Simulation summary

When UPtGa [P-62m] is calculated with MACE-MPA-0 (machine-learned potential), the shear modulus (Hill average) is 44.88 GPa, the Young's modulus (Hill average) is 121.2 GPa, the elastic constant C11 is 176.1 GPa, the elastic constant C12 is 87.60 GPa, the elastic constant C13 is 127.9 GPa and the elastic constant C33 is 203.0 GPa.

We ran r2SCAN meta-GGA on Ga2Rb2As2O [C2/m] and found that its shear modulus (Hill average) is 23.22 GPa, its Young's modulus (Hill average) is 56.80 GPa, its Poisson's ratio (Hill average) is 0.223, its longitudinal speed of sound in a polycrystal is 3.761 km/s, its transverse speed of sound in a polycrystal is 2.245 km/s and its elastic Debye temperature is 254.6 K.